Calculated properties

According to harmonic transition-state theory on rev-vdW-DF2, the reaction ScCl* → Sc* + Cl* on Al/Sc-terminated Al3Sc(111) precovered with 12.1 N per nm² (1.16 nm² surface supercell) (remark: this method missed its lab check on clean surfaces' barriers; the surface itself rearranges; the layer rearranges into a higher form than its reference, and a lower one may exist; the layer rearranges into a lower form than its reference; the layer has a lower arrangement that the search missed; the barrier may be too high, as the path starts above the reactants' lowest state; may include a further rebuilding of the surface) has a log10 of the reverse rate coefficient in s⁻¹ per surface site at 300 °C, for unit coverages of the reacting species of 5.6.
According to DFT-r2SCAN, oxygen interstitial near the heterointerface of an amorphous Al2O3 film on amorphous InGaZnO4 (0.8 Å into the amorphous InGaZnO4 from interface 1, bonded to 1 O at charge +2, bonded to 1 Al + 1 Ga + 1 Zn at charge -2) (remark: one site in one model; the glass itself may hold the carrier; the same calculation in HSE06 missed its lab check) has a thermodynamic transition level ε(+2/+1) relative to the valence band maximum of amorphous InGaZnO4 of 0.27 eV.
According to DFT-HSE06, vacant N site near the junction of Si3N4 with the (001) surface of Si (0.1 Å into Si from interface 1, 3-fold Si-coordinated site) (remark: one site in one model; this method missed its lab check) has a vertical charge transition level above the Si VBM (charge +1 → 0) of 0.68 eV, an energy gained by relaxing the defect in charge state 0 from the geometry of charge state +1 of 0.32 eV, a vertical charge transition level above the Si VBM (charge 0 → +1) of 0.00 eV, an energy gained by relaxing the defect in charge state +1 from the geometry of charge state 0 of 0.36 eV and a mass-weighted distortion ΔQ (+1/0) of 2.3 amu^½ Å.
At the rev-vdW-DF2 with HSE06 band edges level, C_i in ZB gallium monoarsenide (atoms exchanged with reservoirs of the pure elements) (remark: a lower state may be missing; not checked against measurements) shows a defect formation energy E^f for a mid-gap Fermi level of 4.94 eV and a most stable charge state with the Fermi level at midgap of 0.00 e.
At the ωB97X-D3(BJ) level, gaseous SiFBrI⁺ (singlet, cation of: bromofluoroiodosilyl radical) shows a harmonic wave number ν̃ of vibration 1 of 6 in order of increasing energy of 111 cm⁻¹, a harmonic wave number ν̃ of vibration 2 of 6 in order of increasing energy of 216 cm⁻¹, a harmonic wave number ν̃ of vibration 3 of 6 in order of increasing energy of 235 cm⁻¹, a harmonic wave number ν̃ of vibration 4 of 6 in order of increasing energy of 337 cm⁻¹, a harmonic wave number ν̃ of vibration 5 of 6 in order of increasing energy of 628 cm⁻¹ and a harmonic wave number ν̃ of vibration 6 of 6 in order of increasing energy of 1028 cm⁻¹.
At the transition-state theory on optB88-vdW//r2SCAN+rVV10 level, bis(cyclopentadienyl)dihydridomolybdenum adsorbed on a full inhibitor layer of acetylacetone (enol) (bound by Hacac + OH* → C5H7O2* + H2O; 3.6 per nm²), less one molecule per cell, on amorphous Al2O3 with 7.2 OH per nm² (1.11 nm² cell) (remark: not checked against measurements; one patch of a glass that a learned potential made; the slab has a lower form; with estimated vibrations) shows an Arrhenius desorption activation energy of the intact molecule at 250 °C of 0.72 eV, a 150 °C rate constant for desorption as the intact molecule, as log10(k/s⁻¹) of 8.5, a 250 °C rate constant for desorption as the intact molecule, as log10(k/s⁻¹) of 10.1 and a 350 °C rate constant for desorption as the intact molecule, as log10(k/s⁻¹) of 11.2.
According to harmonic transition-state theory on RPBE//rev-vdW-DF2, the surface reaction cyclo[C(CC)CCH(O)CCHCH](ads) → cyclo[CCCH(O)CCHCH](ads) + C2(ads) on Mo(111) (remark: the saddle has no imaginary mode on a rigid slab; the barrier may be too low, as DFT didn't follow the whole path) has a log10(k_1/s⁻¹), forward step, T = 200 °C of 3.3, a log10(k_1/s⁻¹), forward step, T = 300 °C of 5.0, a log10(k_1/s⁻¹), forward step, T = 400 °C of 6.2 and a log10 of the reverse rate coefficient in s⁻¹ per surface site at 300 °C, for unit coverages of the reacting species of 4.5.
According to HSE06 on r2SCAN geometries, a Ga atom (bonded to 4 O; 2.86 Å from the defect) at interstitial H (charge -1; as a hydroxyl; nearest metals Ga at 2.4 Å, Zn at 2.7 Å, Ga at 2.9 Å, In at 3.1 Å and In at 3.2 Å) in amorphous In-Ga-Zn oxide (In:Ga:Zn = 1:3:2) (remark: such values missed their lab check; a learned potential made the glass; metals trap two of the electrons, and in HSE06 such forms are almost never as stable as charge +1; includes a lasting rearrangement of the glass) has a gallium-71 quadrupolar coupling C_Q of -17.3 MHz.
According to harmonic transition-state theory on optB88-vdW//rev-vdW-DF2, the SiCl* + H* → HCl* + Si* step on the Si-terminated (112) facet of tetragonal WSi2 (remark: the same calculation in rev-vdW-DF2 missed its lab check on barriers) has a common logarithm of the rate constant of the forward reaction in s⁻¹ per site, at 200 °C and unit coverages of -2.7, a common logarithm of the rate constant of the forward reaction in s⁻¹ per site, at 300 °C and unit coverages of 0.2, a common logarithm of the rate constant of the forward reaction in s⁻¹ per site, at 400 °C and unit coverages of 2.2 and a log10 of the reverse rate coefficient in s⁻¹ per surface site at 300 °C, for unit coverages of the reacting species of 10.4.
At the rev-vdW-DF2 level, loss of one H atom from adsorbed Nb(CH3)3Cl2 to the surface, forming Nb(CH2)(CH3)2Cl2* and H*, on Si-terminated NbSi2(10-12) (remark: the barrier may be too low, as DFT didn't follow the whole path) shows a d(C–H) at the transition state for the bond being cleaved of 1.76 Å, a magnitude of the imaginary frequency at the transition state in the rigid-slab approximation of 458 cm⁻¹, a transition-state net Bader charge of the adsorbate of -1.55 e and a ZPE correction to the forward barrier of -0.14 eV.
According to DFT (LDA), polar orthorhombic ZrO2 (space group 29) with cation-site Mg at 3.12% and compensating O vacancies on 1.56% of the O sublattice (fully relaxed (zero stress), one Zr31MgO63 SQS realization, single ferroelectric domain, Voigt axes 1 ∥ long lattice vector and 3 ∥ P counted from fluorite) (remark: not checked against measurements) has an elastic tensor component C44 of 80 GPa, an elastic tensor component C55 of 83 GPa and an elastic tensor component C66 of 119 GPa.
According to transition-state theory on HSE06-D3(BJ)//r2SCAN+rVV10, the reaction O-H* + Hf(MeCp)2Me(OMe) → O-Hf(MeCp)2Me* + MeOH (Hf(MeCp)2Me(OMe) = methoxo(methyl)bis(methylcyclopentadienyl)hafnium) at a full inhibitor layer of bis(dimethylamino)dimethylsilane (bound by SiMe2(NMe2)2 + H* → SiC4H12N* + C2H7N; 2.1 per nm²) on amorphous SiO2 with 4.1 OH per 100 Å² of surface (1.45 nm² slab cell, gas phase at 10 Pa) (remark: not checked against measurements; one patch of a glass that a learned potential made; the slab has a lower form; with estimated vibrations) has a log10 of the rate constant from the adsorbed state in s⁻¹ at 250 °C of -7.4.
At the DFT-r2SCAN level, the antiphase domain boundary on (110) in zinc monoselenide (ZnSe) (F-43m) (laterally shifted from the ideal geometry, under 2% biaxial tension in the fault plane) (remark: not checked against measurements) shows a fault energy per unit area of 1837 mJ/m².
At the ωB97X-D3(BJ) level, the gas-phase abstraction Rh(Me-amd)(CO)2 + OH → Rh(CH3NC(CH2)NCH3)(CO)2 + H2O (Me-amd: N,N'-dimethylacetamidinate) shows a ΔS‡(298 K, 1 bar) relative to separated reactants on the doublet surface of -184.2 J/(mol K) and a ZPVE term in the enthalpy barrier for the doublet channel with respect to infinitely separated reactants of 2.2 kJ mol⁻¹.
At the r2SCAN ΔSCF level, a vacancy of O in HfSiO4 (I41/amd) (charge 0, atom: O with 1 Si at 1.65 Å and 2 Hf at 2.12 to 2.22 Å, 2.4 Å from the defect) (remark: such values missed their lab check) shows a change in oxygen 1s binding energy from its perfect-crystal value of 0.20 eV, an initial-state O 1s binding-energy shift with respect to the pristine crystal of 0.30 eV and a final-state relaxation contribution to the O 1s BE shift from the perfect-lattice value of -0.10 eV.
At the PBE0-D3(BJ)//ωB97X-D3(BJ) level, the dissociative (e, 2e) ionization of an isolated SnH2(OH2) molecule into free H2O and the loosely bound complex SnH2⁺ (remark: not checked against measurements) shows a thermochemical onset at 0 K of 8.24 eV.
At the rev-vdW-DF2 level, the reaction Mo((CH3)3CNH2)N* → MoN* + (CH3)3CNH2* on Mo/N-terminated β-Mo2N(001) (remark: this method puts whole depositions too far uphill) shows an energy of reaction with all species adsorbed separately of 0.28 eV.
According to PBEsol + Boltzmann transport with a constant relaxation time, RhB (P63/mmc) (r2SCAN structure) (remark: the same calculation in r2SCAN missed its lab check on Hall coefficients for a constant mean free path; a component's sign depends on the scattering that is assumed) has a weak-field ordinary Hall coefficient at 295 K with the magnetic field along the a axis of 2.72 ×10⁻¹⁰ m³/C, an ordinary Hall resistivity per unit field ρ_H/B at 295 K for weak B along c (negative for electron-like conduction) of 0.692 ×10⁻¹⁰ m³/C and an orientationally averaged weak-field ordinary Hall coefficient at 295 K of 2.05 ×10⁻¹⁰ m³/C.
At the DFT-r2SCAN level, an O atom (of a hydroxyl; neighbours Ga at 1.84 Å (which has 4 O), Ga at 1.94 Å (3 O); H at 1.044 Å; 1.04 Å from the defect) at interstitial H (charge -1; as a hydroxyl; nearest metals Ga at 2.5 Å, Ga at 2.6 Å, Ga at 2.6 Å, Ga at 2.7 Å and Ga at 3.0 Å) in am-Ga2O3 (remark: not checked against measurements; a learned potential made the glass; metals trap two of the electrons, and in HSE06 such forms are almost never as stable as charge +1; without the cell's charged background, about 0.2 eV higher per unit of positive charge; with the core hole its sign may differ) shows an initial-state oxygen 1s core-electron binding energy minus its mean value in the film without defects of 0.01 eV and a change in the atom's initial-state O 1s binding energy on introducing the defect of -0.51 eV.
According to RPBE//r2SCAN+rVV10, the etch step (*Si)3Si• + HCl(g) → (*Si)3SiCl + H(g) (the dangling bond taking Cl from HCl) on Si(111) surface with each topmost Si atom bonded to one H atom (1.15 nm² supercell) (remark: not checked against measurements) has an energy of adsorption before reaction (negative = favourable) of -0.03 eV, a reaction energy from separated reactants to separated products of 0.58 eV, a reaction energy from separated reactants to adsorbed products of 0.61 eV and an E_des of the gaseous product of -0.03 eV.
At the scalar-relativistic r2SCAN level, a neutral In atom interacting with a neutral Os atom in vacuum (spin treatment: unrestricted, state: lowest found) shows an expectation value of S² at a separation of 1.5 Å of 0.76, an expectation value of S² at a separation of 1.6 Å of 1.08, an expectation value of S² at a separation of 1.8 Å of 3.79, an expectation value of S² at a separation of 2 Å of 3.80, an expectation value of S² at a separation of 2.2 Å of 3.78 and an expectation value of S² at a separation of 2.4 Å of 3.80.
According to DD-PBE0, the self-trapped-hole peroxide state (q = +2) in a-In-Ga-Zn-O with In:Ga:Zn = 3:2:1 (remark: a learned potential made the glass; not checked against measurements, and a related check on crystals missed) has a standard deviation of the transition level ε(+2/0) over sites at the valence band maximum of 0.17 eV and a VBM-referenced (+2/0) transition level standard deviation over sites at the upper edge of the valence band of 0.17 eV.
According to ωB97X-D3(BJ), gaseous ZrCl3(NCO) (name: trichloro(isocyanato)zirconium) has a Hirshfeld atomic charge of Zr of 0.73 e, a charge on each chlorine atom by Hirshfeld partitioning of -0.17 e and a Hirshfeld charge on the isocyanato ligand of -0.23 e.
At the transition-state theory on HSE06-D3(BJ)//r2SCAN+rVV10 level, the reaction O-H* + Hf(NMe2)4 → O-Hf(NMe2)3* + HNMe2 (Hf(NMe2)4 = tetrakis(dimethylamido)hafnium) at a full inhibitor layer of (dimethylamino)trimethylsilane (bound by SiMe3(NMe2) + H* → SiC3H9* + C2H7N; 2.7 per nm²), less one molecule per cell, on model native oxide of Mo: a-MoO3, 4.1 OH nm⁻² (1.46 nm² slab cell, gas phase at 10 Pa) (remark: not checked against measurements; from a constrained structure, not a true saddle; its electronic state is in doubt; one patch of a glass that a learned potential made; the true top may be higher; with estimated vibrations) shows an Arrhenius activation energy of the reaction from the adsorbed state at 250 °C of 0.56 eV, a log10 of the rate constant from the adsorbed state in s⁻¹ at 250 °C of 7.3, a log10 of the backward rate constant (s⁻¹) at 250 °C of 6.2 and a log10 of the reactive uptake coefficient at 250 °C of -1.9.
At the r2SCAN + Boltzmann transport with a constant mean free path level, Hf3As2 (Pnma) (relaxed using the r2SCAN functional, b the shortest axis and a the longest) (remark: this method missed its lab check) shows a Hall carrier density at 295 K from the absolute value of the average Hall coefficient of 0.718 ×10²² cm⁻³ and a μ_Hall/ℓ (T = 295 K, MFP ℓ in nm) of 2.66 cm²/Vs.
At the HSE06 on r2SCAN+rVV10 geometries level, wurtzite Al0.75Sc0.25N with Si on 6.25% of the cation sites and compensating vacancies on 2.08% of the cation sites (stress-free, one quasi-random Al32Sc12Si3N48 cell, uniform polarization reversal through the layered hexagonal structure) shows a computed E_g (at the transition state) of 3.23 eV.
At the rev-vdW-DF2 level, the CHCHC* fragmentation step giving CHC* + CH* on an Rh(211) slab (remark: not checked against measurements) shows an energy of reaction with all species adsorbed separately of -0.37 eV.
At the DFT (LDA) level, Ruddlesden-Popper Sr3Ti2O7 with 4 Pb for Sr in 2 formula units (lowest arrangement found, stress-free, space group P-1, the ideal Ruddlesden-Popper cell's axes a ≤ b) (remark: not checked against measurements; functionals give different space groups) shows a unit-cell edge length a of 3.848 Å, a lattice parameter b of 3.962 Å, a c of 20.224 Å, a V per formula unit of 153.32 Å^3, a ⟨B–X–B⟩ angle (B = octahedral cation, X = bridging anion) of 171.2 ° and a largest departure of a unit-cell angle from 90° of 6.1 °.
At the B3LYP-D4/C-PCM level, the second transition state in the aqueous oxidation of the Si-Sn bond of SiH2(OH)-SnH3 (a cluster model of SiGeSn) by HO2⁻ (3 further explicit waters, etchant at 1 mol/L, multistep oxidation; at this point: Si-Sn breaks) shows a length of the Si–Sn bond to the leaving group of 2.758 Å and an imaginary-mode frequency ν_i (magnitude) of 93 cm⁻¹.
At the scalar-relativistic PBE0 level, an isolated pair of neutral Te and Os atoms (lowest electronic state found, relative to the separate atoms) (remark: not checked against measurements) shows an interatomic potential energy U(r) at r = 0.4 Å of 8511.2 eV, an interatomic potential energy U(r) at r = 0.45 Å of 5907.6 eV, an interatomic potential energy U(r) at r = 0.5 Å of 4240.3 eV, an interatomic potential energy U(r) at r = 0.6 Å of 2343.3 eV, an interatomic potential energy U(r) at r = 0.7 Å of 1347.2 eV and an interatomic potential energy U(r) at r = 0.8 Å of 797.4 eV.
According to LAK + Boltzmann transport with a constant relaxation time, SrPt2As2 (P21/c) (relaxed using the r2SCAN functional, b the shortest axis and a the longest) (remark: the same calculation in r2SCAN missed its lab check on Hall coefficients for a constant mean free path; a component's sign depends on the scattering that is assumed; so anisotropic that a polycrystal's value can lie far from the mean) has an orientationally averaged weak-field ordinary Hall coefficient at 295 K of 5.39 ×10⁻¹⁰ m³/C.
At the HSE06 (relaxed in HSE06) level, interstitial hydrogen in amorphous indium gallium zinc oxide (In:Ga:Zn = 2:1:1) (simulation cell of 171 atoms, sample ID 2, Fermi level at the conduction band bottom, energies vs. ½H2) (remark: a learned potential made the glass; the activation energy is too high, to judge by measurements) shows an E_f + E_m (lowest formation energy, long-range migration barrier), q = +1 of 0.15 eV.